Simulation summary

According to DFT-HSE06, Mg on Hf's site next to Nb on Hf's site in monoclinic HfO2 (space group P21/c) (charge -2, spin 1/2, about C1 symmetry, nucleus: Hf with 7 O at 1.99 to 2.28 Å, 3.38 Å from the atom with the most spin) (remark: hardly checked against measurements for such a metal; the isotropic part lacks core polarization) has an isotropic hyperfine coupling constant of ¹⁷⁷Hf of 28.1 MHz and a dipolar ¹⁷⁷Hf hyperfine coupling constant T (A∥ = a_iso + 2T) of 0.63 MHz.